Computed values

alpha-quartz SiO₂, interstitial C, charge -1, spin 1/2, about C1 symmetry, nucleus: O with 2 Si at 1.60 to 1.63 Å, 2.83 Å from the atom with the most spin
functional: HSE06 hybrid DFT
l = 1 component of the spin population in the atom's PAW sphere: 0.008 electrons